DFT results

When rhombohedral As1 S1 Th2 (space group R3̄m, no. 166) is calculated with r2SCAN, the incompressibility is 113 GPa.

When tetragonal scandium titanium nitride Sc₄TiN₄ (space group I4/m, no. 87) is calculated with r2SCAN, the incompressibility is 177 GPa.

When SrIF (space group P4/nmm) is calculated with r2SCAN+rVV10, the incompressibility is 25 GPa.

When tetragonal barium magnesium manganese nitride BaMgMnN₂ (space group P4/nmm, no. 129) is calculated with r2SCAN, the incompressibility is 85 GPa.

When orthorhombic vanadium cobalt boride VCoB (space group Pnma, no. 62) is calculated with r2SCAN, the incompressibility is 284 GPa.

We ran r2SCAN on tetragonal intermetallic Nb₂Mn (space group I4/mcm, no. 140) and found that its incompressibility is 161 GPa.

When trigonal calcium mercury arsenide CaHg₂As₂ (space group P3̄m1, no. 164) is calculated with r2SCAN, the incompressibility is 52 GPa.

We ran r2SCAN+U+rVV10 on black dioptase (copper(II) metasilicate) and found that its incompressibility is 89 GPa.

We ran r2SCAN on GdScV2Ge2 (space group I4mm) and found that its incompressibility is 86 GPa.

We ran r2SCAN+U on monoclinic Bi1 Mn1 O6 Te1 (space group P2₁/c, no. 14) and found that its incompressibility is 113 GPa.

When orthorhombic potassium monophosphide (space group P2₁2₁2₁, no. 19) is calculated with r2SCAN+rVV10, the incompressibility is 23 GPa.

When cubic silver(I) hexafluorophosphate (space group Fm3̄m, no. 225) is calculated with r2SCAN, the incompressibility is 31 GPa.

We ran r2SCAN on hexagonal intermetallic FeNi₃ (space group P6₃/mmc, no. 194) and found that its incompressibility is 212 GPa.

When monoclinic yttrium vanadate (space group P2₁/c, no. 14) is calculated with r2SCAN, the incompressibility is 118 GPa. Measurements on YVO4 (I41/amd) find a bulk modulus of 138 GPa.

When tetragonal K₂CaZr(C₂O₄)₄·8H₂O (space group I4̄, no. 82) is calculated with r2SCAN, the incompressibility is 31 GPa.

When Ag2Cu3O6 (space group P-1) is calculated with r2SCAN, the incompressibility is 67 GPa.

When half-Heusler ZrNiSi is calculated with r2SCAN, the incompressibility is 157 GPa.

We ran r2SCAN+rVV10 on orthorhombic radium barium gold antimonide Ra₂Ba₄Au₃Sb₃ (space group Amm2, no. 38) and found that its incompressibility is 32 GPa.

When monoclinic vanadium manganese carbide VMn₅C₃ (space group P2/m, no. 10) is calculated with r2SCAN, the incompressibility is 161 GPa.

When Li3NbO4 (space group I-43m) is calculated with r2SCAN, the incompressibility is 104 GPa.

When trigonal intermetallic MnCoGa (space group P3̄m1, no. 164) is calculated with r2SCAN, the incompressibility is 129 GPa.

We ran r2SCAN on tetragonal calcium nickel silicide CaNi₄Si₄ (space group I4/m, no. 87) and found that its incompressibility is 138 GPa.

When tetragonal zirconium tantalum tungsten nitride Zr₃TaWN₃ (space group P4/nmm, no. 129) is calculated with r2SCAN, the incompressibility is 254 GPa.

We ran r2SCAN on LiFe6Ge4 (space group R-3m) and found that its incompressibility is 125 GPa.